DFT results

At the PBEsol+SOC level, barium metatitanate (Amm2) ([001]–[010] shear strain: +2.25%) shows a calculated smallest direct gap of 2.592 eV. Experimentally, unstrained BaTiO3 (tetragonal, P4mm) has a smallest direct gap of 3.05 eV (single crystal, 298 K, from k^2 extrapolation, optical absorption edge).
At the r2SCAN+rVV10 level, In2ScAlO6 (R-3) shows a volume of 11.1 Å³ per atom.
According to N12, Ag2ZnTiTe4 (I-4) has a volume of 30.2 Å³ per atom.
At the WC level, Li5 Pt1 (P4/mmm) (remark: without LO-TO splitting) shows a highest zone-center phonon frequency of 465 cm⁻¹.